Simulation summary

compound & system & method & remark & A$_{iso}$(⁷⁵As) [MHz] & ⁷⁵As anisotropic HFCC (A∥ − A$_{iso}$)/2 [MHz] \\
\hline
zinc-blende GaAs & pair made of an As-on-Ga antisite defect and an O-on-As substitution ($\mathrm{As_{Ga}}$–$\mathrm{O_{As}}$), charge 0, spin 1/2, about C3v symmetry, nucleus: As with 4 Ga at 2.45 to 2.51 Å, 4.54 Å from the atom with the most spin, mean of 6 alike & r2SCAN on HSE06 geometries & this charge is never the stable one; the cell is far too small for this state; the isotropic part lacks core polarization; in a test radical the isotropic part was over 25% off the all-electron value & 69.1 & 2.82 \\